formula & space group & functional & remark & result \\
\hline
FeMnCo$_{2}$Pd$_{8}$ & P$\bar{3}$1m, No. 162 & r²SCAN & - & density of states within about 0.4 eV of the Fermi energy 0.760 states/eV per atom; spin polarisation in the vicinity of the Fermi level -54.37 %; maximum site-projected spin moment 4.040 Bohr magnetons \\
AgFeS$_{2}$ & P6$_{3}$/mmc, No. 194 & GGA-PBEsol & doubtful & density of states within about 0.2 eV of the Fermi energy 0.936 states/eV per atom \\